## pristine bixbyite-type In₂O₃(111), surface In atom (bonded to 5 O, and to F of the adsorbate; 0.8 Å below the adsorbate-free surface's top heavy atom; one of 2 alike) beside reacted XeF2 (split into FXe (on O) and F (on In)), adsorption density 0.56 nm⁻²
HSE06 ΔSCF on r²SCAN+rVV10 geometries results
remark: its lab check passed, but had no case like this; other products may be lower
In 3d5/2 binding energy shift relative to the substrate peak: 0.17 eV

## Al/Ru-terminated RuAl(110) with one Al atom 2.1 Å below the surface replaced by I
rev-vdW-DF2 results
remark: this method missed its lab check on pure metals
E_sub (I from HI(g) − ½H₂(g), Al to Al(s)): 3.06 eV
segregation energy E_seg with respect to the same type of site at a depth of 4.2 Å (negative if this site is favoured): 0.02 eV

## Bi on Mo's site in free-standing monolayer 2H-MoSe2
r²SCAN+rVV10 results
remark: such values missed their lab check
(+/0) charge transition level above the VBM: 0.08 eV
donor ionization energy (+/0): 1.49 eV
ε(+1/0) − E_vac: -5.50 eV
acceptor ionization energy (0/-): 0.85 eV
(0/-) charge transition level below the CBM: 0.72 eV
ε(0/-1) − E_vac: -4.73 eV

## amorphous Si3N4 with 4.3 NH2 and 4.3 NH per nm², etch step (*N)SiF3 + HF(g) + HF(g) → *NH + HF(g) + SiF4(g) (HF breaking the last Si-N back bond, with a second HF as the proton's relay; once the site has reacted with 2 HF), at the Si that starts bonded to F at 1.57, F at 1.58, F at 1.59 and N at 1.68 Å, whose 1.68 Å bond breaks, 1.16 nm² cell
HSE06-D3(BJ)//r²SCAN+rVV10 results
remark: not checked against measurements; a proton is already shared or passed in the adsorbed state; one patch of a glass that a learned potential made; one site of one small amorphous model; the reference surface relaxed to a lower form; the surface is metastable, as it has a lower form
simultaneous adsorption energy of both reactant molecules (below zero when bound): -1.65 eV